Simulation summary

Crystal  Space group  Case  Functional  Remark  Isotropic ⁹¹Zr hyperfine coupling a [MHz]
baddeleyite (zirconium dioxide)  -  lanthanum incorporated on the zirconium sublattice adjacent to aluminum incorporated on the zirconium sublattice, charge -1, spin 1/2, about C1 symmetry, nucleus: Zr with 7 O at 2.02 to 2.34 Å, 3.62 Å from the atom with the most spin  HSE  this charge is never the stable one; the isotropic part is numerically unsure by about 3 MHz; the isotropic part lacks core polarization  3.65
ordered Hf0.5Zr0.5O2  Pc  nitrogen incorporated on the oxygen sublattice adjacent to gallium incorporated on the hafnium sublattice, polar orthorhombic phase, Hf and Zr in alternate (001) planes, charge +1, spin 1/2, on the O site with 2 Hf and 1 Zr at a mean 2.11 Å, about C1 symmetry, nucleus: Zr with 7 O at 2.04 to 2.31 Å, 3.08 Å from the atom with the most spin  PBEsol on HSE06 geometries  the isotropic part is numerically unsure by about 3 MHz; the isotropic part lacks core polarization  -21.5